Task: estimate the HSE06 result for the (1 1 0) face of V$_3$W$_6$Cr$_2$ in #12 (8.5 Å slab).
Answer: electron work function 4.72 eV